Computed values

| Compound | Case | Theory | Remark | Result |
|---|---|---|---|---|
| oxygen vacancy near the a-HfO<sub>2</sub>/a-SiO<sub>2</sub> interface | 0.3 Å into the amorphous HfO2 from interface 1, total charge +1, reaction: H in the O vacancy → the vacancy + H on a nearby anion | HISS | one path at one site in one model; not checked against measurements | ΔE‡ (forward) 2.32 eV |
| threefold-coordinated Si atom (O_3≡Si•) near the interface of SiO<sub>2</sub> on Si(001) (model 2) | 2.6 Å into the amorphous SiO2 from interface 1, total charge 0, reaction: Si-H + NH3 → Si-NH2 + H2 | r2SCAN+rVV10 | one path at one site in one model; not checked against measurements | ΔE‡ (forward) 2.16 eV; E<sub>TS</sub> − E<sub>FS</sub> 2.35 eV; E<sub>FS</sub> − E<sub>IS</sub> -0.19 eV |
| N DB with two Ga back bonds and one Al back bond near the Si<sub>3</sub>N<sub>4</sub>/Al<sub>0.25</sub>Ga<sub>0.75</sub>N interfaces on the polar faces | 1.0 Å into the Al0.25Ga0.75N from interface 2, the N face, (000-1), of Al0.25Ga0.75N against Si3N4, total charge 0, reaction: N• + H2 → N-H + H | r2SCAN+rVV10 | one path at one site in one model; the bonds that change differ from those named; the released atom ends up bonded, not free; an end point may not be fully relaxed; more than one step, with one saddle converged; the path dips below its start; not checked against measurements | ΔE‡ (forward) 0.33 eV |
| an O vacancy near the interface of Hf0.5Zr0.5O2/SiO2 on Si(001) | 0.9 Å into the amorphous SiO2 from interface 2, the first interface of SiO2 with Hf0.5Zr0.5O2, total charge +1, reaction: H in the O vacancy → the vacancy + H on a nearby anion | r2SCAN | one path at one site in one model; not checked against measurements | ΔE‡ (forward) 2.93 eV; E<sub>TS</sub> − E<sub>FS</sub> 0.77 eV; E<sub>FS</sub> − E<sub>IS</sub> 2.16 eV |
| Si<sub>2</sub>N<sub>2</sub>O on (001)-oriented Si | Si dangling bond (backed by three Si, a centre of the Pb family) near the interface, 0.8 Å into the Si from interface 1, total charge 0, reaction: Si-H → bare Si + H in a nearby bond | r2SCAN | one path at one site in one model; more than one step, with one saddle converged; the same calculation in HSE06 missed its lab check | ΔE‡ (forward) 2.62 eV; E<sub>TS</sub> − E<sub>FS</sub> 0.87 eV |
| oxygen atom at a regular site near the amorphous Al<sub>2</sub>O<sub>3</sub>/amorphous InGaZn<sub>4</sub>O<sub>7</sub> interface | 2.2 Å into the amorphous InGaZn4O7 from interface 1, total charge +1, reaction: O-H → H on another O, sought towards the channel's middle | HSE06 | one path at one site in one model; not checked against measurements | ΔE‡ (forward) 0.15 eV; E<sub>TS</sub> − E<sub>FS</sub> 0.94 eV; E<sub>FS</sub> − E<sub>IS</sub> -0.79 eV |
| O vacancy near the amorphous SiO<sub>2</sub>/amorphous InGaZnO<sub>4</sub> interface (model 2) | 5.4 Å into the amorphous SiO2 from interface 1, total charge 0, reaction: Si-Si + HF → Si-F + H-Si | r2SCAN | one path at one site in one model; not checked against measurements | ΔE‡ (forward) 1.95 eV; E<sub>TS</sub> − E<sub>FS</sub> 2.85 eV; E<sub>FS</sub> − E<sub>IS</sub> -0.90 eV |
| oxygen vacancy near the a-Al<sub>2</sub>O<sub>3</sub>/a-InGa<sub>3</sub>Zn<sub>2</sub>O<sub>8</sub> interface | 1.1 Å into the amorphous InGa3Zn2O8 from interface 1, total charge 0, reaction: the O vacancy + H2 → 2 H on its cations | HSE06 | one path at one site in one model; not checked against measurements | ΔE‡ (forward) 0.69 eV; E<sub>TS</sub> − E<sub>FS</sub> 1.66 eV; E<sub>FS</sub> − E<sub>IS</sub> -0.98 eV |
| SiO<sub>2</sub> on Si<sub>0.5</sub>Ge<sub>0.5</sub>(001) coherently strained to Si | Si dangling bond (backed by two Si and one Ge, a model of the Pb1 centre) near the interface, 1.0 Å into the Si0.5Ge0.5 from interface 1, total charge +1, reaction: Si-H + H in a bond of the channel → bare Si + H2 | r2SCAN | one path at one site in one model; the reactants have a lower arrangement; the same calculation in HSE06 missed its lab check | ΔE‡ (forward) 0.68 eV |
| Si(110) with a SiO<sub>2</sub> interlayer beneath HfO<sub>2</sub> | Si dangling bond (backed by three Si, a centre of the Pb family) near the interface, 0.9 Å into the Si from interface 1, the upper (110) face of Si against SiO2, total charge 0, reaction: Si• + H2 → Si-H + H | HISS | one path at one site in one model; the released atom ends up bonded, not free; the same calculation in HSE06 missed its lab check | ΔE‡ (forward) 1.35 eV; E<sub>TS</sub> − E<sub>FS</sub> 0.92 eV; E<sub>FS</sub> − E<sub>IS</sub> 0.43 eV |
| an O vacancy near the interface of SiO2 on the polar faces of 4H-SiC | 0.4 Å into the amorphous SiO2 from interface 2, the C face, (000-1), of 4H-SiC against SiO2, total charge 0, reaction: Si-C + H2 → Si-H + H-C | HSE06 | one path at one site in one model; not checked against measurements | ΔE‡ (forward) 0.85 eV; E<sub>TS</sub> − E<sub>FS</sub> 2.76 eV; E<sub>FS</sub> − E<sub>IS</sub> -1.91 eV |
| threefold-coordinated As with a dangling bond (bonded to one Al, one Ga and one In) near the interface of Al<sub>2</sub>O<sub>3</sub> on As-terminated (001) In<sub>0.5</sub>Ga<sub>0.5</sub>As | 1.1 Å into the In0.5Ga0.5As from interface 1, the upper As-terminated (001) face of In0.5Ga0.5As against Al2O3, total charge -1, reaction: As-H + H in a bond of the channel → bare As + H2 | HSE06 | one path at one site in one model; the bonds that change differ from those named; the H2 is bound to the site; not checked against measurements | ΔE‡ (forward) 1.15 eV |
| oxygen atom at a regular site near the amorphous HfO<sub>2</sub>/amorphous In<sub>3</sub>GaZn<sub>2</sub>O<sub>8</sub> interface | 3.4 Å into the amorphous HfO2 from interface 1, total charge +1, reaction: among the atoms of O-H, a step that breaks O-H and forms Zn-O and O-H | HISS | one path at one site in one model; a more direct path may be much lower; not checked against measurements | ΔE‡ (forward) 1.57 eV; E<sub>TS</sub> − E<sub>FS</sub> 1.57 eV |
| nitrogen vacancy near the interface of silicon (001) with Si<sub>3</sub>N<sub>4</sub> | 0.1 Å into the Si from interface 1, total charge +1, reaction: among the atoms of the N vacancy + H2, a step that breaks H-H and forms Si-H and Si-H | r2SCAN | one path at one site in one model; a more direct path may be much lower; not checked against measurements | ΔE‡ (forward) 0.40 eV; E<sub>TS</sub> − E<sub>FS</sub> 2.26 eV |
| an O vacancy near the interface of amorphous HfO2 on amorphous In2O3 | 2.6 Å into the amorphous In2O3 from interface 2, total charge +1, reaction: H in the O vacancy → the vacancy + H on a nearby anion | HSE06 | one path at one site in one model; may include a change elsewhere in the stack; not checked against measurements | ΔE‡ (forward) 1.33 eV |
| a regular Hf-O bond near the interface of amorphous HfO2 on monolayer WS2 | 2.2 Å into the amorphous HfO2 from interface 1, total charge 0, reaction: Hf-O + H2 → Hf-H + H-O | HSE06+D3(BJ) | one path at one site in one model; not checked against measurements | ΔE‡ (forward) 0.65 eV; E<sub>TS</sub> − E<sub>FS</sub> 0.23 eV; E<sub>FS</sub> − E<sub>IS</sub> 0.42 eV |